Calculations on a Va_In-Hf_In pair in bixbyite indium oxide (charge -1, spin 1/2, on the In site with 6 O at a mean 2.18 Å and the In site with 6 O at a mean 2.19 Å, about C1 symmetry, nucleus: In with 6 O at 2.10 to 2.27 Å, 2.22 Å from the atom with the most spin) with PBEsol on HSE06 geometries (remark: this charge is never the stable one; the sign means little, as η is near 1) yield a quadrupole coupling eQVzz/h of ¹¹⁵In of 154 MHz.